Crystal; Case; Method; Remark; Result
Ru(0001)/a-Ti₂ON/Ru(0001) sandwich with a roughly 10 Å melt-quenched Ti₂ON layer between hcp Ru electrodes; lowest-energy of 3 small samples, layers listed bottom to top, close-packed rows parallel; DFT (r2SCAN); "a learned potential made the glass; the film is partly ordered"; "average Bader charge per Ti atom in the interlayer 1.73 e; average Bader charge per O atom in the interlayer -1.32 e; average Bader charge per N atom in the interlayer -1.67 e"
the fcc Ir(111) / about 10 Å of melt-quenched TiN / fcc Ir(111) junction; the lowest in energy of 3 small samples, listed from the bottom up, close-packed rows parallel, the two leads aligned; DFT (r2SCAN); "a learned potential made the glass; the film is partly ordered"; "average Bader charge per Ti atom in the interlayer 1.81 e; average Bader charge per N atom in the interlayer -1.60 e"